DFT results

Within r2SCAN+rVV10, CF4 adsorbed on Cl-terminated Ge(100)-(2×1) with one Cl per dimer atom (undissociated, 0.78 molecules/nm²) is found to have a shortest nonbonded distance from adsorbate F to surface Cl of 3.21 Å and a largest change in C-F bond length on adsorption of -0.001 Å.